First-principles data

orthorhombic HfSi2 in No. 70; PBE; D(E) averaged from about 0.2 eV below to about 0.2 eV above E_F: 0.304 states/eV per atom
trigonal Hf2S6Zr in No. 164, neutral Hf monovacancy (VHf), 36-atom cell; PBE+D3(BJ); average outward breathing displacement of the defect's nearest neighbours: -0.018 Å; maximum host-atom displacement Δr_max: 0.063 Å
monoclinic Ge2PdPt3Si2 in No. 6, Al-on-Si substitution (AlSi) (8-fold site), 1 in 8; SevenNet-l3i5 (machine-learned potential); substitution energy E_sub: -0.69 eV
trigonal MoSeTe3W in No. 156, neutral Mo monovacancy (VMo), 24-atom cell; rev-vdW-DF2; average outward breathing displacement of the defect's nearest neighbours: -0.032 Å; maximum host-atom displacement Δr_max: 0.107 Å
wurtzite GaP in No. 186, Zn-on-Ga substitution (ZnGa), 12.5% Zn; PBEsol; a: 3.823 Å; length of lattice vector c: 6.319 Å; average of the 4 shortest interatomic distances from the doping site: 2.329 Å; relative change in volume per atom: -0.620 %
tetragonal B2CNi2Y in No. 139, (100)-oriented surface, 3.5 Å film; PBE; E_vac − E_F: 4.29 eV
trigonal C6HfSi3Ti2 in No. 157, B-on-C substitution (BC) (next to 3 Si and 1 Ti), 16.7% B; r2SCAN; a: 5.802 Å; length of lattice vector c: 5.109 Å; average of the 4 shortest interatomic distances from the doping site: 2.089 Å; relative change in volume per atom: 2.548 %
cubic BaO6SrTi2 in No. 225; PBE+U; volume: 12.8 Å³ per atom
tetragonal Pb2SSe in No. 129, (100)-oriented surface, 8.5 Å film; LAK; surface energy: 0.24 J m-2
monoclinic Ge8LiN12Na3 in No. 8; PBEsol0 (remark: doubtful: it includes the strain energy of another functional's geometry); mixing enthalpy with respect to Cmc21 LiGe2N3 and Cmc21 NaGe2N3: 10.56 meV atom⁻¹
BaPb2Ti3O9 in P3m1; MACE-MPA-0 (machine-learned potential); volume: 13.1 Å³ per atom
tetragonal BiCs5Sb2Sr2 in No. 107; PET-OMat-S+D3(BJ) (machine-learned potential); formation energy from the elements: -0.56 eV atom⁻¹